First-principles data

Calculations on slip by [010] on (001) in Cu3Ge (space group Pmmn) (between atomic planes 1.48 Å apart, axes b < c < a) with DFT (r2SCAN) (remark: not checked against measurements; the true top may lie between two points) yield an unstable stacking fault energy γ_usf with in-plane relaxation also allowed of 796 mJ/m² and a normalized displacement at the GSFE curve maximum, with sideways relaxation also allowed of 0.5.
With optB88-vdW//rev-vdW-DF2, we obtain for SiBr3CH3(ads) → SiBr2CH3(ads) + Br(ads) on Si-terminated Mo3Si(110) (remark: not checked against measurements; an adsorbed state has a lower form, perhaps behind a barrier) a reaction energy with each species adsorbed separately of -1.26 eV.
Calculations on the gas-phase ion-pair formation e⁻ + BMe2(OSiMe3) → BMe(OSiMe3)⁺ + CH3⁻ + e⁻ with ωB97M-V//ωB97X-D3(BJ) (remark: not checked against measurements) yield a thermodynamic threshold (T = 0 K) of 9.26 eV.
Calculations on a 2-atom Au cluster on Ta(110) (lowest flat-lying form) with r2SCAN+rVV10 yield a shortest Au-Au internuclear distance in the cluster of 3.05 Å, a min. distance to a surface tantalum atom of 2.67 Å, a Q_Bader of the cluster of -1.41 e, a cluster net spin magnetic moment from Hirshfeld analysis of 0.0 μB and an energy to detach the cluster from the support with its shape held frozen (positive if bound) of 7.92 eV.
Calculations on interstitial Mg in bixbyite In2O3 (space group Ia-3) (charge +2) with DFT (PBEsol) yield a d(Mg–O) for the 3 closest O atoms of 2.10 Å, a Mg–O bond-stretching stiffness for each of the 3 O atoms closest to Mg of 1.7 eV/Å², an interatomic distance r between Mg and its 4th–6th closest O atoms of 2.23 Å, a k_stretch(Mg–O) for the 4th–6th nearest O of -0.4 eV/Å², a shortest Mg–In interatomic distance of 2.64 Å and a radial force constant of the shortest Mg–In pair of 5.6 eV/Å².
Calculations on F atom elimination from C6F14 upon gas-phase electron capture to leave the CF3CF2CFCF2CF2CF3⁻ anion (parent molecule: perfluorohexane) with B2GP-PLYP-D3(BJ)//ωB97X-D3(BJ) (remark: not checked against measurements) yield a thermodynamic threshold (T = 0 K) of 1.91 eV.
Calculations on the gas-phase reaction SnH2(NH2Me) → SnH2 + MeNH2 with CCSD(T)//PBE0-D3(BJ) (remark: not checked against measurements) yield a bond dissociation enthalpy at 298 K of 94.3 kJ/mol.
With PBEsol ΔSCF on r2SCAN+rVV10 geometries, we obtain for an N atom (in C7H12HfN; bonded to 2 C and Hf; accepting an H bond from O) of the adsorbed product of the step O-Hf(C5H5)(NMe2)2* + H2 → O-HfH(C5H5)(NMe2)* + HNMe2 (earlier: HfCp(NMe2)3 binds at O-H and loses NMe2 as HNMe2) on silanol-terminated SiO2 (α-cristobalite, (101) face) with 4.9 single ≡Si–OH sites per nm² (θ = 0.61 nm⁻²) (remark: not checked against measurements; the product may have lower forms) a N 1s BE shift with respect to N attached to 2 C and one Hf in the free CpHf(NMe2)3 molecule of 0.73 eV.
With DFT (r2SCAN), we obtain for interstitial F in non-crystalline In-Ga oxide of metal ratio In:Ga = 3:1 (mean over sites, Fermi level at the conduction band minimum, against ½F2) (remark: a learned potential made the glass; not checked against measurements) an energy of formation for charge state -1 of -2.71 eV.
With PBE0-D3(BJ)//ωB97X-D3(BJ), we obtain for gaseous W(PF3)⁻ (doublet, anion of: (trifluorophosphine)tungsten) (remark: a ground state's spin is unsure) a ΔEel(doublet → quartet) of -0.03 eV.
Calculations on a B substitutional on Se (BSe) in orthorhombic GeAsSe (space group Pnna) with r2SCAN+rVV10 yield a Bader charge of the B atom in charge state +1 of -0.02 e, a Bader charge of the B atom in charge state 0 of -0.07 e, a Bader charge of the B atom in charge state -1 of -0.11 e, a Bader charge of the B atom in charge state -2 of -0.29 e and a Bader charge of the B atom in charge state -3 of -0.08 e.
Calculations on a single N-for-Co substitution 0.9 Å under the mixed Co–Si termination of CoSi(100) (nitrogen relaxes away from the ideal site) with RPBE on rescaled rev-vdW-DF2 geometries (remark: the same calculation in rev-vdW-DF2 missed its lab check on pure metals; metastable, as the impurity lies over 1 eV lower away from the site) yield an impurity segregation energy, E(this site) − E(same site type 4.3 Å deep) of -0.99 eV.
Calculations on the third transition state in the aqueous cleavage of the Si-Si bond of SiH2F-SiH3 (a cluster model of silicon) by HF2⁻ (3 further explicit waters, etchant at 1 mol/L, associative path; at this point: Si-F forms and H transfer) with ωB97M-V/SMD//B3LYP-D4 yield an IAO partial charge of the central Si of 1.49 e, an IAO charge on the leaving Si of -0.28 e and a WBI(Si–F, forming) of 0.13.
With transition-state theory on optB88-vdW//r2SCAN+rVV10, we obtain for MoCl5 adsorbed on a full inhibitor layer of hexafluoroacetylacetone (enol) (bound by Hhfac + NH2* → C5HO2F6* + NH3; 1.7 per nm²) on amorphous Si3N4 with 4.3 NH2 and 4.3 NH per nm² (1.16 nm² cell, gas at 10 Pa) (remark: not checked against measurements; one patch of a glass that a learned potential made; the slab has a lower form; with estimated vibrations) a log10 of the fractional coverage of physisorbed or chemisorbed intact molecules in equilibrium with the gas at 400 °C, not counting reactions of -7.6.
With r2SCAN+rVV10, we obtain for Sc-doped wurtzite GaN with Sc on 33.3% of cation sites, filling adjacent (0001) planes one after another (unstrained Ga32Sc16N48 supercell) (remark: not checked against measurements) a c-axis longitudinal acoustic velocity with piezoelectric stiffening of 7.66 km s⁻¹.
With scalar-relativistic ωB97M-V, we obtain for an isolated pair of neutral Re and Pb atoms (lowest electronic state found, relative to the separate atoms) (remark: not checked against measurements) a potential energy of interaction with the atoms 1 Å apart of 356.4 eV and a potential energy of interaction with the atoms 1.1 Å apart of 228.6 eV.
Calculations on IF5 on hydroxylated α-Al2O3(0001) with 15.3 bridging OH per nm² (undissociated, 0.73 molecules/nm²) with r2SCAN+rVV10 yield a deformation energy of the surface of 0.54 eV, an adsorbate preparation energy of 0.22 eV, an interaction term of the adsorption energy, with adsorbate and surface in their deformed geometries of -2.09 eV, an E_ads,nl (nonlocal dispersion part of the adsorption energy) of -0.37 eV, a change in zero-point vibrational energy on adsorption of 0.00 eV and a largest harmonic wavenumber of the adsorbed species of 649 cm-1.
With CCSD(T)//PBE0-D3(BJ), we obtain for the gas-phase reaction GaBr3(NHMe2) → GaBr3 + HNMe2 a bond dissociation enthalpy at 298 K of 156.2 kJ/mol.
With scalar-relativistic LDA, we obtain for a two-atom system of uncharged Zn and Mo in free space (classical trajectories on the repulsive branch of the lowest potential curve found, at the stated c.m. energy) (remark: not checked against measurements) a momentum-transfer cross section at 100 eV of 4.08 Å², a momentum-transfer cross section at 300 eV of 2.53 Å², a momentum-transfer cross section at 1000 eV of 1.40 Å² and a momentum-transfer cross section at 3000 eV of 0.761 Å².
Calculations on aqueous [WO2(C2H4NO2)(OH)(H2O)] (distorted octahedral, singlet, ligand bound by 1 O on N and 1 carbonyl O, protonated at amide N; ligand, in any protonation state: acetohydroxamate) with B3LYP-D4/C-PCM with no outer waters yield a bond length from W to the ligand's O on N of 2.044 Å, a bond length from W to the ligand's carbonyl O of 2.192 Å, a shortest bond length from W to oxo of 1.734 Å, a longest bond length from W to oxo of 1.741 Å, a tungsten–hydroxide bond length of 1.918 Å and a tungsten–water bond length of 2.392 Å.
Calculations on tetragonal Sn2AgLi2 (space group I41/amd) (r²SCAN geometry) with r2SCAN + Boltzmann transport with a constant mean free path (remark: this method missed its lab check) yield an apparent charge-carrier density from the modulus of the mean Hall constant at 295 K of 0.856 ×10²² cm⁻³ and a Hall mobility μH at 295 K per nanometer of mean free path of 3.30 cm²/(V s).
With binary-encounter-Bethe (BEB) theory on Hartree-Fock orbitals with an ωB97M-V threshold, we obtain for gaseous ReO(OH) (name: hydroxooxorhenium) (remark: not checked against measurements; Hartree-Fock's electronic state may differ from DFT's) an electron-impact ionisation rate coefficient for Maxwellian electrons at kT = 2 eV of 2.6e-16 m³/s, an electron-impact ionisation rate coefficient for Maxwellian electrons at kT = 3 eV of 1.8e-15 m³/s, an electron-impact ionisation rate coefficient for Maxwellian electrons at kT = 5 eV of 1.1e-14 m³/s and an electron-impact ionisation rate coefficient for Maxwellian electrons at kT = 10 eV of 5.4e-14 m³/s.
With r2SCAN+rVV10, we obtain for one Ga atom on free-standing monolayer 1H-WS2 with two S vacancies, one in each face and as close as they can be (where it lands, in a periodic sheet of 79 atoms) an E_HOMO vs. vacuum level on the side with the atom of -5.00 eV and an E_LUMO vs. vacuum level on the side with the atom of -4.55 eV.
Calculations on Mg-doped ZnO in the planar-constrained layered hexagonal phase (50% cation substitution, dopants sequentially filling neighboring (0001) planes) (unstrained Zn24Mg24O48 supercell) with DFT (PBEsol) (remark: not checked against measurements) yield a lattice constant a of 3.466 Å and a c-axis lattice constant of 4.292 Å.